Simulation summary

| crystal | symmetry | case | method | remark | result | experiment |
|---|---|---|---|---|---|---|
| Si3C2Ge | C2221, no. 20 | - | PBE | - | calculated minimum direct energy gap 0.346 eV | - |
| In3Sb3Se2STe6 | - | 2D slab | PBEsol+D3 | doubtful | ionization potential (IP) 5.41 eV | - |
| LiNO2 | Imm2 | (010) surface, 12.9 Å film | PBEsol | doubtful: it includes the strain energy of another functional's geometry | γ_surf 0.29 J/m² | - |
| indium aluminum antimonide In3AlSb4 | Cm, no. 8 | - | PBE | - | bulk modulus 39 GPa | - |
| barium niobium manganese arsenide BaNbMnAs2 | I-4m2, no. 119 | (100) surface, film thickness 4.0 Å | PBE | - | work function φ 4.01 eV | - |
| HfGeSi4N8 | I-4 | neutral H interstitial, 28-atom cell, from the pure elements | SevenNet-0+D3(BJ) (machine-learned potential) | - | formation energy 0.20 eV | - |
| Mg2STe | Cm, no. 8 | - | PBE | - | calculated energy gap 1.89 eV | - |
| TiWO5 | Pmn21 | (100) surface, 5.7 Å film | HSE03 | - | ionization potential (IP) 8.00 eV | - |
| MgNSe3 | R-3, no. 148 | N-site O, 12.5% O doping | PBE+D3(BJ) | - | unit-cell edge length a 5.940 Å; c-axis lattice parameter 19.51 Å; average distance from the dopant site to its 3 nearest neighbors 2.013 Å; change in average atomic volume 0.742 % | - |
| Hf3TiC2N2 | R3m, no. 160 | Hf-site Zr (site 1 of 3), 16.7% Zr doping | AM05 | - | DOS within ~0.4 eV of E_F 0.256 states/eV per atom | - |
| Sn2SeS3 | P-3m1, no. 164 | - | PET-OMat-S+D3(BJ) (machine-learned potential) | - | volume 23.6 Å^3/atom | - |
| η-AuSn4 (001) surface | Ccce, no. 68 | film thickness 9.8 Å | PBE | - | DOS within ~0.2 eV of E_F 0.437 states/eV per atom | - |
| intermetallic TaW2 (001) surface | Fmmm, no. 69 | film thickness 20.3 Å | SevenNet-l3i5 (machine-learned potential) | - | γ_surf 2.89 J/m² | - |
| tantalum sulfide TaS2 | - | Ta-site In in a sheet, 14.3% In doping | PBE | - | DOS within ~0.4 eV of E_F 0.367 states/eV per atom | - |
| InTe | Fm-3m | - | PBEsol | - | enthalpy of formation -0.29 eV/atom | InTe (I4/mcm): formation enthalpy -17.2 kcal/mol, or -0.373 eV/atom (298 K) |
| hafnium zirconium oxide Hf3ZrO8 | I-42m, no. 121 | neutral O vacancy defect (next to 1 Hf and 1 Zr), relative to the pure elements, supercell of 24 atoms | PBE | - | formation energy 5.99 eV | - |
| HfTiC2 | P4/mmm | - | LDA | - | DOS within ~0.2 eV of E_F 0.153 states/eV per atom; average Fermi velocity 5.139 10⁵ m/s | - |
| Sn2Si3C4Ge | R3m, no. 160 | - | LDA | - | DOS within ~0.2 eV of E_F 0.113 states/eV per atom | - |
| NiCu | C2/m | (001) surface, 16.8 Å film | LDA | - | average nearest-neighbour interatomic distance 2.409 Å; height difference between the highest and lowest nuclei in the film 15.59 Å; closest atom–atom distance 2.385 Å | - |
| Al5PAs3Sb (010) surface | Cm, no. 8 | film thickness 6.1 Å | PBEsol | - | ionization potential (IP) 5.26 eV | - |
| 3C-SiC | F-43m | (110) surface, 9.2 Å film, hydrogen-capped | PBE0@PBE | - | electron affinity (EA) 2.47 eV | - |
| cesium thallium iodide CsTlI2 | P-3m1, no. 164 | (10-10) surface, film thickness 4.5 Å | PBE | - | electron affinity (EA) 2.63 eV | - |
| Ti12Si12C23As | P3m1, no. 156 | - | r2SCAN | doubtful: the moment doesn't fit the electron count, so bands are partly filled on this k-mesh | largest atomic spin magnetic moment 0.152 μB | - |
| chalcopyrite CuInS2 (110) surface | - | film thickness 9.9 Å | PBE | - | electron affinity (EA) 4.49 eV | CuInS2 (chalcopyrite, I-42d): electron affinity 4.04 eV |